Calculated properties

NiS6F2 (space group C2/m) by r²SCAN+rVV10 shifted to the HSE06 gap → refractive index at 589 nm (along c) 2.16, refractive index at 589 nm (along b) 2.48, refractive index at 589 nm (along a) 2.73